Calculated properties

We ran ωB97X-D3(BJ) on the transition state of the gas-phase reaction Al(CH3)3 + SiH(OSiH3)3 → Al(Si(OSiH3)3)(CH3)2 + CH4 (singlet path; second reactant: a molecular model of a hydride; surface modeled: silica) and found that its incipient H–C bond distance is 1.50 angstrom and its Mayer bond order between the bond-forming H and C atoms is 0.34.
We ran ωB97X-D3(BJ) on the transition state of the gas-phase protolysis Ni(CH2CHCH2)Cp + CH3OH → Ni(CH3O)Cp + CH3CHCH2 (on the S = 0 spin surface) (remark: spin-contaminated) and found that its incipient H–C bond distance is 1.36 angstrom and its Mayer bond order between the bond-forming H and C atoms is 0.56.
We ran ωB97X-D3(BJ) on the pre-reaction complex of the gas-phase protolysis Al(C2H5)3 + N2H4 → Al(NH2NH)(C2H5)2 + C2H6 (singlet spin state) and found that its hydrogen–carbon distance for the bond that the reaction forms is 2.60 angstrom and its MBO(H–C) for the bond formed during the reaction is 0.00.
We ran ωB97X-D3(BJ) on the product complex of the gas-phase protolysis RuCp2 + CH3OH → Ru(CH3O)Cp + CpH (singlet spin state) and found that its hydrogen–carbon distance for the bond that the reaction forms is 1.10 angstrom and its MBO(H–C) for the bond formed during the reaction is 0.93.
When the reactant complex of the gas-phase protolysis NiCp2 + N2H4 → Ni(NH2NH)Cp + CpH (in the S = 1 spin state) is calculated with ωB97X-D3(BJ), the hydrogen–carbon distance for the bond that the reaction forms is 2.74 angstrom and the MBO(H–C) for the bond formed during the reaction is 0.00.
When the transition state of the gas-phase protolysis Ir(EtCp)(cod) + N2H4 → Ir(NH2NH)(cod) + EtCpH (singlet path; EtCpH: 1-ethylcyclopentadiene, cod: 1,5-cyclooctadiene) is calculated with ωB97X-D3(BJ), the incipient H–C bond distance is 1.22 angstrom and the Mayer bond order between the bond-forming H and C atoms is 0.66.
When the transition state of the gas-phase reaction CoCp(CO)2 + Si(NH2)4 → Co(NHSi(NH2)3)(CO)2 + CpH (triplet path; second reactant: a molecular model of an amino group; surface modeled: silicon nitride) is calculated with ωB97X-D3(BJ) (remark: another of the model's groups binds in the highest saddle, which may lie too low), the incipient H–C bond distance is 1.29 angstrom and the Mayer bond order between the bond-forming H and C atoms is 0.61.
When the gas-phase reaction Hf(CH3O)(MeCp)2(CH3) + Si(NH2)4 → Hf(NHSi(NH2)3)(CH3O)(MeCp)(CH3) + MeCpH (second reactant: a molecular model of an amino group; surface modeled: silicon nitride; MeCpH: 1-methylcyclopentadiene) is calculated with ωB97X-D3(BJ), the length of the newly formed H–C bond in the second product is 1.11 angstrom and the Mayer bond order (MBO) of the newly formed H–C bond in the second product is 0.92.
When the TS of the silylation Pt(CH2CHCH2)2(g) + SiH4(g) → Pt(CH2CHCH2)(SiH3)(g) + CH3CHCH2(g) (on the S = 0 spin surface) is calculated with ωB97X-D3(BJ), the incipient H–C bond distance is 1.56 angstrom and the Mayer bond order between the bond-forming H and C atoms is 0.29.
We ran ωB97X-D3(BJ) on the gas-phase reaction HfCpCl3 + Si(OH)(NH2)3 → Hf(OSi(NH2)3)Cl3 + CpH (second reactant: a molecular model of a silanol on nitride; surface modeled: silicon nitride) and found that its length of the newly formed H–C bond in the second product is 1.11 angstrom and its Mayer bond order (MBO) of the newly formed H–C bond in the second product is 0.92.
When the product complex of the gas-phase protolysis Ir(MeCp)(chd) + CH3OH → Ir(CH3O)(chd) + MeCpH (singlet; MeCpH: 1-methylcyclopentadiene, chd: 1,3-cyclohexadiene) is calculated with ωB97X-D3(BJ), the hydrogen–carbon distance for the bond that the reaction forms is 1.10 angstrom and the MBO(H–C) for the bond formed during the reaction is 0.93.
When the product complex of the gas-phase silylation Ir(EtCp)(cod) + SiH4 → Ir(SiH3)(cod) + EtCpH (singlet; EtCpH: 1-ethylcyclopentadiene, cod: 1,5-cyclooctadiene) is calculated with ωB97X-D3(BJ), the hydrogen–carbon distance for the bond that the reaction forms is 1.10 angstrom and the MBO(H–C) for the bond formed during the reaction is 0.95.
When the gas-phase reaction Al(CH3)3 + HOSiH2OSiH2OH → Al(OSiH2OSiH2OH)(CH3)2 + CH4 (second reactant: a molecular model of a pair of neighbouring silanols; surface modeled: silica) is calculated with ωB97X-D3(BJ), the length of the newly formed H–C bond in the second product is 1.10 angstrom and the Mayer bond order (MBO) of the newly formed H–C bond in the second product is 1.00.
We ran ωB97X-D3(BJ) on the gas-phase TS for Al(CH3)3 + Si(OOH)(OSiH3)3 → Al(OOSi(OSiH3)3)(CH3)2 + CH4 (singlet path; second reactant: a molecular model of a hydroperoxide; surface modeled: silica) (remark: another of the model's groups binds in the highest saddle, which may lie too low) and found that its incipient H–C bond distance is 1.37 angstrom and its Mayer bond order between the bond-forming H and C atoms is 0.50.
When an intermediate of the gas-phase protolysis Ru(EtCp)(dmpd) + HI → Ru(EtCp)I + Hdmpd (singlet, whose only reacting bonds are the old Ru-C and the new H-C; Hdmpd: 2,4-dimethyl-1,3-pentadiene, dmpd: 2,4-dimethylpentadienyl) is calculated with ωB97X-D3(BJ), the hydrogen–carbon distance for the bond that the reaction forms is 1.21 angstrom and the MBO(H–C) for the bond formed during the reaction is 0.64.
We ran ωB97X-D3(BJ) on an intermediate of the gas-phase protolysis CoCp2 + HI → CoCpI + CpH (doublet, whose only reacting bonds are the old Co-C and the new H-C) and found that its hydrogen–carbon distance for the bond that the reaction forms is 1.16 angstrom and its MBO(H–C) for the bond formed during the reaction is 0.71.
When the product complex of the gas-phase reaction Ru(EtCp)(dmpd) + Si(NH2)4 → Ru(NHSi(NH2)3)(EtCp) + Hdmpd (singlet; second reactant: a molecular model of an amino group; surface modeled: silicon nitride; Hdmpd: 2,4-dimethyl-1,3-pentadiene, dmpd: 2,4-dimethylpentadienyl) is calculated with ωB97X-D3(BJ), the hydrogen–carbon distance for the bond that the reaction forms is 1.10 angstrom and the MBO(H–C) for the bond formed during the reaction is 0.96.
When the transition state of the gas-phase reaction Hf(MeCp)2(CH3)2 + Si(NH2)4 → Hf(NHSi(NH2)3)(MeCp)2(CH3) + CH4 (singlet path; second reactant: a molecular model of an amino group; surface modeled: silicon nitride) is calculated with ωB97X-D3(BJ), the incipient H–C bond distance is 1.42 angstrom and the Mayer bond order between the bond-forming H and C atoms is 0.44.
We ran ωB97X-D3(BJ) on the TS of the silylation Zn(C2H5)2(g) + SiHCl3(g) → Zn(SiCl3)(C2H5)(g) + C2H6(g) (on the S = 0 spin surface) and found that its incipient H–C bond distance is 1.45 angstrom and its Mayer bond order between the bond-forming H and C atoms is 0.31.
We ran ωB97X-D3(BJ) on the transition state of the gas-phase reaction HfCp2Cl2 + SiH3NHSiH3 → Hf(N(SiH3)2)CpCl2 + CpH (singlet path; second reactant: a molecular model of an imide bridge; surface modeled: silicon nitride) and found that its incipient H–C bond distance is 1.33 angstrom and its Mayer bond order between the bond-forming H and C atoms is 0.57.
When the product complex of the gas-phase protolysis Rh(CH2CHCH2)(CO)2 + HCOOH → Rh(HCOO)(CO)2 + CH3CHCH2 (singlet) is calculated with ωB97X-D3(BJ), the hydrogen–carbon distance for the bond that the reaction forms is 1.10 angstrom and the MBO(H–C) for the bond formed during the reaction is 0.96.
When the first-order saddle point on the gas-phase addition pathway from MoO2F2 + HCHO to Mo(HCOO)(OH)F2 (step 2 of 2 along the singlet reaction coordinate) is calculated with ωB97X-D3(BJ), the interatomic distance R(H-C) for the bond cleaved during the reaction is 1.46 angstrom, the H–C Mayer BO (bond cleaved in the reaction) is 0.49, the hydrogen–oxygen distance for the bond that the reaction forms is 1.33 angstrom, the MBO(H–O) for the bond formed during the reaction is 0.43, the carbon–oxygen distance for the bond that the reaction forms is 1.33 angstrom and the MBO(C–O) for the bond formed during the reaction is 1.04.
When the product complex of the gas-phase reaction HfCp2Cl2 + Si(OH)2(OSiH3)2 → Hf(OSi(OH)(OSiH3)2)CpCl2 + CpH (singlet; second reactant: a molecular model of a geminal silanol; surface modeled: silica) is calculated with ωB97X-D3(BJ), the hydrogen–carbon distance for the bond that the reaction forms is 1.10 angstrom and the MBO(H–C) for the bond formed during the reaction is 0.91.
When the transition state of the gas-phase protolysis Ir(MeCp)(cod) + HCOOH → Ir(HCOO)(cod) + MeCpH (singlet path; MeCpH: 1-methylcyclopentadiene, cod: 1,5-cyclooctadiene) is calculated with ωB97X-D3(BJ), the incipient H–C bond distance is 1.40 angstrom and the Mayer bond order between the bond-forming H and C atoms is 0.45.